| crystal | symmetry | system | method | remark | result |
|---|---|---|---|---|---|
| tetragonal Ti<sub>2</sub>Co<sub>5</sub>Cu | I4/mmm | - | EAM (force field) | doubtful: the cell and its end members may not have kept one structure | energy of mixing from TiCu3 and TiCo3 in the Pm-3m structure 2.793 meV/atom |
| cubic MgHfPtZn | F-43m | neutral nitrogen interstitial (N<sub>i</sub>), periodic cell with 32 atoms | r²SCAN+SOC | - | density of states within about 0.4 eV of the Fermi level 0.328 states/eV per atom |
| orthorhombic Nb<sub>3</sub>CN<sub>2</sub> | Cmc2<sub>1</sub> | neutral niobium monovacancy (V<sub>Nb</sub>) (next to 1 C and 5 N), periodic cell with 24 atoms | optB88-vdW | - | density of states within about 0.4 eV of the Fermi level 0.352 states/eV per atom |
| Ba3Sr2CaPd3Ag3 | C2 | - | HSE06 | - | computed band gap 0.00 eV |
| VMn3Te8 | - | Ga substituting for Mn in a sheet, 1 in 9 | BEEF-vdW | - | density of states within about 0.4 eV of the Fermi level 0.501 states/eV per atom; spin polarisation near the Fermi level 38.28 %; largest spin moment on one atom 3.218 μB |
| orthorhombic Na<sub>2</sub>CdBr<sub>2</sub>Cl<sub>2</sub> | Cmmm | - | PBEsol | - | density 3.514 g/cm³; mean distance to the nearest neighbour 2.731 Å; lattice constant a 7.850 Å; lattice constant b 11.88 Å; lattice constant c 3.942 Å; mean distance from Br to its 4 nearest neighbours 2.865 Å |
| tetragonal Fe<sub>2</sub>PtPd | P4/mmm | (110) slab, d<sub>slab</sub> = 9.5 Å | GAM | - | density of states within about 0.2 eV of the Fermi level 0.826 states/eV per atom; spin polarisation near the Fermi level -68.76 %; largest spin moment on one atom 3.252 μB |
| MgSc2SnN4 | Pmm2 | - | r²SCAN | - | computed widest gap near the Fermi level 1.066 eV; computed gap between filled and empty levels 1.066 eV |
| orthorhombic Fe<sub>2</sub>Ni<sub>3</sub>Al<sub>3</sub> | Amm2 | - | r²SCAN | doubtful | bulk modulus 170 GPa |
| monoclinic CsRbLiSb | P2<sub>1</sub>/m | - | PBE0 | - | computed band gap 2.12 eV |
| MgCdTe2 | Pmn21 | (100) surface, 11.4 Å film | MACE-MPA-0 (machine-learned potential) | - | surface energy 0.22 J/m² |
| NiZnAs | P4/nmm | - | LDA | without LO-TO splitting | highest zone-center phonon 266 cm⁻¹ |